Formula  System  Functional  ⁶⁹Ga quadrupole coupling constant [MHz]  EFG asymmetry parameter η  Voronoi spin population of the atom [electrons]  PAW-sphere s spin population of the atom [electrons]  l = 1 component of the spin population in the atom's PAW sphere [electrons]
gallium(III) nitride  Mn-Si pair (Mn<sub>Ga</sub>–Si<sub>Ga</sub>), charge +1, spin 2, about Cs symmetry, nucleus: Ga with 4 N at 1.93 to 2.01 Å, 3.13 Å from the atom with the most spin, mean of 2 alike  HSE  14.3  0.54  0.003  0.002  0.002